Calculated properties

zirconium indium nitride (Zr₃InN) (space group Cmcm); optB88-vdW; DOS near E_F (about ±0.4 eV) 0.616 states/eV per atom
Ga₃InSeTe₃ (space group P3m1), point defect Ge_Ga (site 1 of 3), 1/12 substitution; rev-vdW-DF2 (remark: doubtful); substitution energy 1.0 eV
Hf3Zr3TiN7 (space group I4mm), C substituting for N (site 5 of 7), 7.14% C; optB88-vdW; DOS near E_F (about ±0.4 eV) 0.337 states/eV per atom
Cu₄Ge₂SSe₅ (space group P1); HSE12s; reciprocal of the direction-averaged inverse hole effective mass 0.274 m₀; Cu₂GeSe₃–Cu₂GeS₃ mixing energy (Cc endmembers as reference) 12.71 meV/atom
Ag₃AsO₈PSc (space group Cm); vdW-DF-cx (remark: doubtful); reciprocal of the direction-averaged inverse hole effective mass 3.661 m₀
baryte (BaO₄S); DD-PBE0; computed widest gap in the density of states around E_F 10.07 eV; computed gap between the highest occupied and lowest unoccupied levels 10.07 eV
La₈P₈SSe₇ (space group Pm); PBEsol; ΔE_f -1.6 eV per atom
SrCuMnGe2 (space group I-4m2), (100) surface, 8.4 Å film; HISS (remark: doubtful: it includes the strain energy of another functional's geometry); specific surface energy 1.2 J m-2